{"compound": "IrSeF", "space_group": "P3m1", "method": "rev-vdW-DF2", "formation energy [eV/atom]": -0.71}
{"compound": "YScAu2Si2", "space_group": "P3m1", "method": "rSCAN", "volume [Å³/atom]": 19.0}
{"compound": "InS", "space_group": "Pnnm", "system": "uniaxial [100] strain of -1.5%", "method": "GLLB-SC", "electron effective mass [m_e]": 0.46, "experimental value": "unstrained InS (orthorhombic, Pnnm): electron mass = 0.4 m_e"}
{"compound": "NbMoSi", "space_group": "Pnma", "method": "WC", "theoretical band gap [eV]": 0.00}